Computed values

According to DFT (r2SCAN), CaCo$_4$In$_6$ (I$\bar{4}$2m, tetragonal) has a formation energy of -0.09 eV/atom.
According to DFT (r2SCAN), BaHg$_4$ (I4/mmm, tetragonal) has a formation energy of -0.44 eV/atom.
At the DFT (r2SCAN) level, Y$_5$BSe$_4$ (I4/m, tetragonal) shows a formation energy of -1.78 eV/atom.
According to r²SCAN+rVV10, Fr$_2$KTaTe$_4$ (I$\bar{4}$2m, tetragonal) has a formation energy of -0.92 eV/atom.
At the DFT (r2SCAN) level, Ba$_2$MgZn$_7$ (P$\bar{4}$m2, tetragonal) shows a formation energy of -0.17 eV/atom.
According to DFT (r2SCAN), Fr2ThF6 (Immm) has a formation energy of -3.80 eV/atom.
According to DFT (r2SCAN), Rh$_2$ZnSn (P4/mmm, tetragonal) has a formation energy of -0.48 eV/atom.
At the DFT (r2SCAN) level, Ag4Au3Zn (Immm) shows a formation energy of -0.05 eV/atom.
At the DFT (r2SCAN) level, Ba$_7$PtAu$_4$ (Cm, monoclinic) shows a formation energy of -0.70 eV/atom.
At the r²SCAN+rVV10 level, K2PdCl4 (P4/mmm) shows a formation energy of -1.66 eV/atom. As measured, it has a formation enthalpy of -1083.6 kJ/mol (single crystal, 298 K).
According to r²SCAN+rVV10, BaBiAuTe3 (P21/m) has a formation energy of -0.79 eV/atom.
According to r²SCAN+rVV10, UTe2Cl (Cmcm) has a formation energy of -1.19 eV/atom.
According to r²SCAN+rVV10, RbGdCuS$_3$ (Cmcm, orthorhombic) has a formation energy of -1.47 eV/atom.
According to DFT (r2SCAN), Pd$_2$Au$_5$Al (Pbam, orthorhombic) has a formation energy of -0.28 eV/atom.
According to DFT (r2SCAN), Ba$_6$Pd$_3$O (Cmc2$_1$, orthorhombic) has a formation energy of -0.88 eV/atom.
At the DFT (r2SCAN) level, Y$_2$IrSe (R$\bar{3}$m, rhombohedral) shows a formation energy of -1.40 eV/atom.
According to DFT (r2SCAN), CaSn2Ge (P4/mmm) has a formation energy of -0.27 eV/atom.
According to r²SCAN+rVV10, Zr3Sn2S8 (C2/m) has a formation energy of -1.35 eV/atom.
According to DFT (r2SCAN), Y$_2$ZnAs (Amm2, orthorhombic) has a formation energy of -0.98 eV/atom.
At the DFT (r2SCAN) level, Eu$_3$Rh$_4$Al$_{12}$ (P6$_3$/mmc, hexagonal) shows a formation energy of -0.79 eV/atom.
At the DFT (r2SCAN) level, Hf$_4$GaSnN$_2$ (P$\bar{6}$m2, hexagonal) shows a formation energy of -1.15 eV/atom.
At the r²SCAN+rVV10 level, PbIn2UCl8 (P2/m) shows a formation energy of -1.56 eV/atom.
At the DFT (r2SCAN) level, Li$_2$Sc$_2$ZrS$_6$ (C2/m, monoclinic) shows a formation energy of -1.96 eV/atom.
At the DFT (r2SCAN) level, Ag$_2$CuAlS$_4$ (I$\bar{4}$, tetragonal) shows a formation energy of -0.47 eV/atom.
According to DFT (r2SCAN), Sc$_5$Pd$_2$ (Ibam, orthorhombic) has a formation energy of -0.52 eV/atom.
At the DFT (r2SCAN) level, Y6BiSe3S2 (C2/m) shows a formation energy of -1.90 eV/atom.
According to DFT (r2SCAN), Hf$_2$AuAl$_3$ (Fmmm, orthorhombic) has a formation energy of -0.52 eV/atom.
At the r²SCAN+rVV10 level, CsKAuSb (P21/m) shows a formation energy of -0.61 eV/atom.
At the DFT (r2SCAN) level, Ba$_3$Am$_2$O$_7$ (I4/mmm, tetragonal) shows a formation energy of -3.01 eV/atom.
At the DFT (r2SCAN) level, GdCu$_3$(OH)$_6$Cl$_3$ (P$\bar{3}$m1, trigonal) shows a formation energy of -1.34 eV/atom.
According to r²SCAN+rVV10, Te2Se (Cmcm) has a formation energy of 0.07 eV/atom.
According to r²SCAN+U, K2LiNiCl6 (R-3m) has a formation energy of -1.57 eV/atom.